Calculated properties

r2SCAN+D4 gives Cl3 H1 O3 S2 [#1] (spin polarisation off) a cell volume per atom of 19.6 Å3/atom. r2SCAN+rVV10 predicts that Li1 O4 Os1 [#12] has a cell volume per atom of 10.3 Å3/atom.